Computed values

[GGA-PBEsol] Sn primary knock-on atom in GaAs strained by +1.5%: energy of the Frenkel pair = 5.08 eV, pair's relaxation volume = 1.65 Å³
[GGA-PBEsol] Tl primary knock-on atom in GaAs strained by −0.5%: energy of the Frenkel pair = 4.83 eV, pair's relaxation volume = -4.61 Å³
[GGA-PBEsol] Tl primary knock-on atom in InSb strained by −2.5%: energy of the Frenkel pair = 1.82 eV
[GGA-PBEsol] Ga primary knock-on atom in GaAs strained by −1%: energy of the Frenkel pair = 4.34 eV
[GGA-PBEsol] Hg primary knock-on atom in GaP strained by −2%: energy of the Frenkel pair = 4.85 eV, pair's relaxation volume = -7.00 Å³
[GGA-PBEsol] In primary knock-on atom in InAs strained by +2.5%: energy of the Frenkel pair = 3.54 eV
[GGA-PBEsol] Tl primary knock-on atom in GaSb strained by +1%: energy of the Frenkel pair = 2.95 eV, pair's relaxation volume = -8.72 Å³
[GGA-PBEsol] Cd knocked out of GaP at −2.2% strain: energy of the Frenkel pair = 4.32 eV